Q: What does MS2 give for tetragonal SnCoAu₂ (P4mm) (remark: doubtful: the cell isn't fully relaxed)?
A: The total magnetic moment per atom is 0.45 μB per atom.

Task: estimate the r2SCAN result for rhombohedral SnGe₄SeTe₄ (R3m).
Answer: average volume per atom 28.1 Å³ per atom

Task: estimate the PBE+D3(BJ) result for a nanosheet of 1T-tin disulfide (2 layers thick).
Answer: cleavage energy E_cl 0.34 J m⁻²

Q: What does r2SCAN give for the (11-20) surface of Cr2SbTe (P-6m2) (4.0 Å film) (remark: doubtful: it includes the strain energy of another functional's geometry)?
A: The surface energy per unit area is 0.44 J m⁻².